First-principles data

r2SCAN+rVV10 predicts that the etch step (*O)SiF3 + HF(g) + HF(g) → *OH + HF(g) + SiF4(g) (HF breaking the last Si-O back bond, with a second HF as the proton's relay; once the site has reacted with 1 HF) on α-quartz SiO2(0001) with 9.7 F per nm² (1.44 nm² cell) (remark: not checked against measurements; a lower adsorbed state, with the proton already passed, may exist) has a simultaneous adsorption energy of both reactant molecules (below zero when bound) of -0.69 eV. HSE06-D3(BJ)//r2SCAN+rVV10 with a ωB97M-V cluster correction predicts that the etch step (*Si)(*SiH)2Si(OH) + H2O(g) + H2O(g) → (*SiH)2Si(OH)2 + *SiH + H2O(g) (H2O breaking the Si-Si back bond, with a second H2O as the proton's relay) on hydrogen-terminated silicon (110) with one Si-H bond per top-layer atom (lateral cell size: 1.25 nm²) (remark: not checked against measurements) has a simultaneous adsorption energy of both reactant molecules (below zero when bound) of -0.74 eV, a reaction energy from separated reactants to separated products of -0.54 eV, a ΔE$_{rxn}$ from isolated reactants to adsorbed products (before desorption) of -0.96 eV and an E$_{des}$ of the gaseous product of 0.42 eV.